Computed values

crystal  space group  theory  heat of formation [eV per atom]
CuC4N3  Ima2  r2SCAN+D4  0.43
potassium tetrafluorochlorate  I4/mcm  HSE06  -1.40
thallium molybdate  C2/m  r2SCAN+rVV10  -1.67
K2MgBr2Cl2  I4/mmm  r2SCAN+rVV10  -2.10
ScAuGe  P-6m2  r²SCAN  -0.77
Na2LuInO4  R-3m  r2SCAN+rVV10  -2.52
Sr3GeS4  Cm  r2SCAN+rVV10  -1.91
AgNbO2F2  Pc  optB86b-vdW  -2.30